Calculated properties

- Se adsorbed on free-standing single-layer 2H-MoTe2: HSE (remark: such sites, shapes and spins missed their lab check) Bader (QTAIM) charge of the Se atom, q = -1 -0.56 e